Simulation summary

1. P6_3/mmc NbSe2(0001)/R3m Sb2TeSe2(0001) interface: r2SCAN+rVV10 closest atomic contact across the interface 3.52 Å, interfacial dipole 1.07 eV
2. Fm-3m Cu(110)/Pnma ScAlO3(100) interface: r2SCAN+rVV10 (remark: this method failed a lab check: work of separation) W_sep 1.42 J/m2
3. TiMo5(11-2) surface (C2/m): r2SCAN work function 4.5 eV
4. Pm-3m Ni3Si(100) on I-42m Cu2ZnGeS4(001): r2SCAN+rVV10 (remark: this method failed a lab check: work of separation) W_sep 2.65 J/m2
5. Fm-3m Co2MnGa(110)/Fm-3m Al(110) interface: r2SCAN+rVV10 W_sep 3.58 J/m2, closest atomic contact across the interface 2.37 Å, contact potential difference 0.599 eV
6. Fm-3m ErAs(100) on Fm-3m CaSe(100), fit 2: r2SCAN+rVV10 closest atomic contact across the interface 3.09 Å, interfacial dipole 0.462 eV
7. Nb3Ti/a-Al2O3 gate stack: r2SCAN with HSE06 band edges (remark: a learned potential made the glass; doubtful) hole Schottky barrier 4.55 eV
8. Im-3m V(110)/Pnma BaCu2S2(001) interface: r2SCAN+rVV10 closest atomic contact across the interface 2.35 Å, interfacial dipole -0.244 eV
9. R-3m RbSmSe2(10-11)/Pnma Sb2Se3(101) heterointerface: r2SCAN+rVV10 with HSE06 band edges (remark: 4f levels left out) E_v(RbSmSe2) - E_v(Sb2Se3) -0.150 eV, E_c(RbSmSe2) - E_c(Sb2Se3) 1.02 eV
10. Pnma SrNbO3(101)/Cmcm HfSi2(010) interface: r2SCAN+rVV10 W_sep 2.85 J/m2, closest atomic contact across the interface 2.11 Å
11. R-3m PtCoO2(01-12)/P6_3/mmc Sc2O2S(0001) interface: r2SCAN+rVV10 closest atomic contact across the interface 1.91 Å, interfacial dipole 0.855 eV
12. Cmcm Ta3N5(001)/I4_1/a BaMoO4(101) heterointerface, fit 2: r2SCAN+rVV10 with HSE06 band edges E_v(Ta3N5) - E_v(BaMoO4) 2.93 eV, E_c(Ta3N5) - E_c(BaMoO4) -0.361 eV
13. R3m MoS2(0001)/F-43m InAs(110) heterointerface, fit 2: r2SCAN+rVV10 with HSE06 band edges E_v(MoS2) - E_v(InAs) -0.455 eV, E_c(MoS2) - E_c(InAs) 0.665 eV
14. P-4m2 Si3Ge(110) [diamond structure (100)]/I-4 Cu2ZnSnS4(001) interface, fit 3: r2SCAN+rVV10 W_sep 2.14 J/m2, closest atomic contact across the interface 2.19 Å, interfacial dipole 0.458 eV
15. Fdd2 PtF4(110)/P-3m1 SnSe2(0001) interface: r2SCAN+rVV10 W_sep 0.272 J/m2, closest atomic contact across the interface 2.81 Å, interfacial dipole 1.94 eV
16. P6_3/mmc K3Sb(0001)/P6_3/mmc WSe2(0001) heterointerface: r2SCAN+rVV10 with HSE06 band edges E_v(K3Sb) - E_v(WSe2) 0.915 eV, E_c(K3Sb) - E_c(WSe2) 0.368 eV
17. R-3m NiCl2(0001)/P6_3/mmc InGaO3(0001) heterointerface: r2SCAN+rVV10 with HSE06 band edges E_v(NiCl2) - E_v(InGaO3) -0.162 eV, E_c(NiCl2) - E_c(InGaO3) 0.775 eV
18. R-3m Pt2Te3(0001) on F-43m BeTe(110): r2SCAN+rVV10 (remark: this method failed a lab check: work of separation) W_sep 0.205 J/m2
19. Cmcm TiSi2(010) on I41/a BaWO4(001): r2SCAN+rVV10 (remark: this method failed a lab check: work of separation) W_sep 1.39 J/m2
20. Fm-3m Ag(111)/Fd-3m Bi2Ru2O7(111) interface: r2SCAN+rVV10 W_sep 1.29 J/m2, closest atomic contact across the interface 2.27 Å
21. F-43m GaN(110)/Fd-3m Ge(110) heterointerface: r2SCAN+rVV10 with HSE06 band edges E_v(GaN) - E_v(Ge) -2.43 eV, E_c(GaN) - E_c(Ge) -0.0988 eV
22. Immm Na2PtO2(010) on P42/mnm MgSb2O6(100), fit 2: r2SCAN+rVV10 W_sep 0.971 J/m2, closest atomic contact across the interface 2.20 Å, interfacial dipole -2.41 eV
23. ZrNBr on SnS: r2SCAN+rVV10 with HSE06 band edges (remark: this method failed a lab check: barrier for holes) E_v(SnS) - E_v(ZrNBr) 1.94 eV
24. monolayer InSe on MoSi2(110): r2SCAN+rVV10 with HSE06 band edges (remark: this method failed a lab check: a barrier's change between two contacts, against spectra) electron Schottky barrier 0.232 eV, hole Schottky barrier 2.18 eV